Calculated properties

formula & system & functional & remark & result \\
\hline
glassy In2O3 & O atom (bonded to 3 In; 3.13 Å from the defect) at interstitial H (charge +1; as a hydroxyl; nearest metals In at 2.6 Å, In at 2.7 Å, In at 3.1 Å, In at 3.3 Å and In at 3.4 Å) & DFT (r2SCAN) & such values missed their lab check; a learned potential made the glass; includes a lasting rearrangement of the glass & quadrupole coupling C_Q of ¹⁷O 3.74 MHz; field-gradient asymmetry η 0.65 \\
amorphous In-Ga-Zn oxide (In:Ga:Zn = 3:2:1) & O atom (bonded to 3 In and 1 Zn; 3.98 Å from the defect) at interstitial H (charge -1; as H on metal; nearest metals In at 1.9 Å, In at 2.2 Å, In at 2.7 Å, In at 2.8 Å and Ga at 2.9 Å) & LAK on r2SCAN geometries & such values missed their lab check; a learned potential made the glass; usually not the lowest form at this charge & quadrupole coupling C_Q of ¹⁷O 1.89 MHz \\
amorphous 2:1:2 indium-gallium-zinc oxide & O atom (bonded to 2 In, 1 Ga and 1 Zn; 3.90 Å from the defect) at an O vacancy holding two H (charge +2; as one H on metal and a hydroxyl; the missing O was bonded to 2 In and 1 Zn; nearest metals In at 1.8 Å, Zn at 2.5 Å, Zn at 2.7 Å, In at 2.8 Å and Zn at 3.2 Å) & HSE06 on r2SCAN geometries & such values missed their lab check; a learned potential made the glass; the structure isn't a minimum in HSE06; includes a lasting rearrangement of the glass & quadrupole coupling C_Q of ¹⁷O -1.54 MHz \\
amorphous In-Ga-O with In:Ga = 2:1 & O atom (bonded to 3 In and 1 Ga at 1.90 to 2.47 Å), quenched, defect-free, sample ID 4 & DFT (r2SCAN) & such values missed their lab check; a learned potential made the glass & quadrupole coupling C_Q of ¹⁷O 2.60 MHz; field-gradient asymmetry η 0.16 \\
amorphous In-Zn-O with In:Zn = 2:1 & O atom (bonded to 4 In; 2.73 Å from the defect) at an O vacancy holding one H (charge +1; as H on metal; the missing O was bonded to 3 In and 1 Zn; nearest metals In at 2.1 Å, In at 2.2 Å, In at 2.5 Å, Zn at 2.7 Å and In at 3.6 Å) & DFT (r2SCAN) & such values missed their lab check; a learned potential made the glass; includes a lasting rearrangement of the glass & quadrupole coupling C_Q of ¹⁷O -2.10 MHz; field-gradient asymmetry η 0.83 \\
amorphous 2:3:1 indium-gallium-zinc oxide & O atom (bonded to 2 In and 2 Ga; 3.97 Å from the defect) at interstitial H (charge -1; as H on metal; nearest metals Zn at 1.7 Å, Zn at 2.0 Å, In at 2.4 Å, In at 2.8 Å and Ga at 3.6 Å) & DFT (r2SCAN) & such values missed their lab check; a learned potential made the glass; usually not the lowest form at this charge; includes a lasting rearrangement of the glass & quadrupole coupling C_Q of ¹⁷O 4.02 MHz; field-gradient asymmetry η 0.75 \\
amorphous In-Zn-O with In:Zn = 1:2 & O atom (bonded to 1 In and 3 Zn at 1.97 to 2.44 Å), quenched, defect-free, sample ID 3 & DFT (r2SCAN) & such values missed their lab check; a learned potential made the glass & quadrupole coupling C_Q of ¹⁷O 2.68 MHz; field-gradient asymmetry η 0.49 \\
amorphous Ga-Zn-O with Ga:Zn = 1:1 & O atom (bonded to 2 Ga and 1 Zn; to 3 Ga without the defect; 3.35 Å from the defect) at an O vacancy holding one H (charge +1; as H on metal; the missing O was bonded to 1 Ga and 2 Zn; nearest metals Zn at 1.6 Å, Zn at 1.9 Å, Ga at 2.8 Å, Ga at 3.2 Å and Ga at 3.4 Å) & HSE06 on r2SCAN geometries & such values missed their lab check; a learned potential made the glass; includes a lasting rearrangement of the glass & quadrupole coupling C_Q of ¹⁷O 4.72 MHz \\
amorphous 4:1:1 indium-gallium-zinc oxide & O atom (bonded to 1 In and 2 Ga; to 2 In and 2 Ga without the defect; 1.93 Å from the defect) at an O vacancy (charge +2; the missing O was bonded to 2 In and 1 Ga; nearest metals In at 2.0 Å, Ga at 2.1 Å, In at 2.7 Å, Zn at 3.1 Å and Ga at 3.1 Å) & LAK on r2SCAN geometries & such values missed their lab check; a learned potential made the glass; the sign means little, as η is near 1 & quadrupole coupling C_Q of ¹⁷O -3.72 MHz \\
amorphous In-Ga-O with In:Ga = 1:5 & O atom (bonded to 3 Ga; 3.91 Å from the defect) at an O vacancy (charge 0; the missing O was bonded to 3 Ga; nearest metals Ga at 1.5 Å, Ga at 1.8 Å, Ga at 2.4 Å, Ga at 2.9 Å and In at 3.6 Å) & DFT (r2SCAN) & such values missed their lab check; a learned potential made the glass & quadrupole coupling C_Q of ¹⁷O 4.07 MHz; field-gradient asymmetry η 0.73 \\
amorphous 2:1:1 indium-gallium-zinc oxide & O atom (bonded to 4 In; 3.39 Å from the defect) at an O vacancy holding one H (charge +1; as H on metal; the missing O was bonded to 1 In, 2 Ga and 1 Zn; nearest metals Ga at 1.8 Å, Zn at 1.8 Å, In at 2.2 Å, Ga at 2.9 Å and In at 3.7 Å) & DFT (r2SCAN) & such values missed their lab check; a learned potential made the glass & quadrupole coupling C_Q of ¹⁷O 2.91 MHz; field-gradient asymmetry η 0.71 \\
amorphous In-Ga-O with In:Ga = 1:2 & O atom (bonded to 1 In and 2 Ga at 1.87 to 2.14 Å), quenched, defect-free, sample ID 7 & DFT (r2SCAN) & such values missed their lab check; a learned potential made the glass & quadrupole coupling C_Q of ¹⁷O 5.66 MHz; field-gradient asymmetry η 0.17 \\
amorphous 10:1:1 indium-gallium-zinc oxide & O atom (of a hydroxyl; neighbours In at 2.25 Å (which has 6 O), In at 2.27 Å (6 O), In at 2.28 Å (6 O); H at 0.983 Å; 0.98 Å from the defect) at interstitial H (charge +1; as a hydroxyl; nearest metals In at 2.8 Å, In at 2.9 Å, In at 2.9 Å, In at 3.0 Å and In at 3.0 Å) & HSE06 on r2SCAN geometries & such values missed their lab check; a learned potential made the glass; includes a lasting rearrangement of the glass & quadrupole coupling C_Q of ¹⁷O -5.36 MHz; field-gradient asymmetry η 0.12 \\
amorphous 1:3:6 indium-gallium-zinc oxide & O atom (bonded to 2 Ga and 1 Zn; 4.00 Å from the defect) at an O vacancy holding one H (charge +1; as H on metal; the missing O was bonded to 1 Ga and 3 Zn; nearest metals Zn at 1.6 Å, Ga at 2.3 Å, Zn at 2.5 Å, Ga at 3.0 Å and Zn at 3.2 Å) & LAK on r2SCAN geometries & such values missed their lab check; a learned potential made the glass & quadrupole coupling C_Q of ¹⁷O 4.88 MHz \\
amorphous Ga-Zn oxide (Ga:Zn = 1:2) & O atom (bonded to 2 Ga and 1 Zn; 2.75 Å from the defect) at an O vacancy holding one H (charge +1; as H on metal; the missing O was bonded to 1 Ga and 2 Zn; nearest metals Ga at 1.7 Å, Zn at 2.0 Å, Zn at 2.1 Å, Ga at 3.0 Å and Zn at 3.4 Å) & DFT (r2SCAN) & such values missed their lab check; a learned potential made the glass & quadrupole coupling C_Q of ¹⁷O 4.84 MHz; field-gradient asymmetry η 0.34 \\
amorphous 5:1:6 indium-gallium-zinc oxide & O atom (bonded to 2 In and 2 Zn at 1.97 to 2.33 Å), quenched, defect-free, sample ID 5 & HSE06 on r2SCAN geometries & such values missed their lab check; a learned potential made the glass; the sign means little, as η is near 1 & quadrupole coupling C_Q of ¹⁷O -3.11 MHz \\